Task: estimate the PBEsol result for Gd2Mo2O7 (C2/m, No. 12).
Answer: average distance from the Mo site to its 4 nearest neighbors 1.900 angstrom